First-principles data

With transition-state theory on r2SCAN+rVV10, we obtain for the reaction [C4H9O3P]H* + MoO2Cl2 → [C4H9O3P]MoO2Cl* + HCl at a full inhibitor layer of butylphosphonic acid (bound by BuPO3H2 + OH* → PC4H10O3* + H2O; 3.4 per nm²), less one molecule per cell, on amorphous SiO₂ film surface with an areal OH density of 4.1/nm² (10 Pa gas pressure, 1.45 nm² cell) (remark: not checked against measurements; a chelated product may be lower; one patch of a glass that a learned potential made; the slab has a lower form; with estimated vibrations) an activation energy from the local Arrhenius slope for gaseous product desorption at 400 °C of 0.35 eV, a log10(A_des / s⁻¹) for the gaseous product at 400 °C of 15.1 and a log10[k_des(product) (s⁻¹)] at 400 °C of 12.5.
With HSE06 on r2SCAN geometries, we obtain for an In atom (bonded to 6 O; 3.24 Å from the defect) at interstitial H (charge -1; as a hydroxyl; nearest metals In at 2.6 Å, Ga at 2.7 Å, In at 2.7 Å, In at 2.7 Å and In at 2.8 Å) in amorphous oxide with a metal composition of In:Ga:Zn = 10:1:1 (remark: such values missed their lab check, which had only other elements; a learned potential made the glass; it may ionize in a larger cell; metals trap two of the electrons, and in HSE06 such forms are almost never as stable as charge +1) a ¹¹⁵In quadrupolar coupling constant C_Q of 244 MHz.